Formula; Space group; Case; Method; Calculated bandgap energy [eV]
H3CdSBr3; No. 1; -; DD-r2SCANH; 4.8
V2Rh2In; I4/mmm; -; HSE06; 0.0
CaTl2Br4; No. 12; -; sX-LDA; 3.7
Y3Zn2Ga; -; film, in (110) orientation,, about 8 Å thick, with In for the outermost Ga; HSEsol; 0.0
Cu7Zn2; -; (10-10) film, about 12 Å thick, with Ag for the outermost Cu; HSE06; 0.0
BaAg4Sb2; No. 136; (100) facet, 4.2 Å film; HSE06; 0.0
Ti3WNi2; P4/mmm; (110) surface, 6.6 Å film; HSE06; 0.0
LiSbS; No. 11; (010) facet, 19.6 Å film; PBEsol; 0.0